We ran DD-RSH-CAM on a bismuth dopant on a germanium site in cristobalite-like GeSe$_{2}$ [No. 122] and found that its minimum Bi–Se interatomic distance in charge state +1 is 2.63 Å, its Bi displacement from the ideal lattice site, charge state +1 is 0.44 Å, its minimum Bi–Se interatomic distance in charge state 0 is 2.68 Å, its Bi displacement from the ideal lattice site, charge state 0 is 0.07 Å, its minimum Bi–Se interatomic distance in charge state -1 is 2.71 Å and its Bi displacement from the ideal lattice site, charge state -1 is 0.55 Å.